| Compound | Space group | System | Functional | Remark | Result |
|---|---|---|---|---|---|
| NaLiHg | P-6m2 | on the lattice of NaAuHg | RPBE | - | near-Fermi-level density of states (DOS, window half-width ≈ 0.2 eV) 0.492 states/eV per atom; ⟨vF⟩ 7.355 10⁵ m/s; modulus of rigidity (Hill average) 9.01 GPa; isotropic Young's modulus in the Voigt–Reuss–Hill (VRH) scheme 23.76 GPa; C11 46.20 GPa; C12 20.69 GPa |
| α-SnO | P4/nmm | - | rVV10 | without LO-TO splitting | highest-frequency Γ mode without LO–TO splitting 429 cm⁻¹ |
| SrSnSe2 | R-3m | - | PET-OMat-S (machine-learned potential) | - | cell volume per atom 30.0 Å^3/atom |
| Ge1 Mg1 O6 Si1 Zn1 | R3 | - | DFT-PBE | - | cell volume per atom 9.7 Å^3/atom |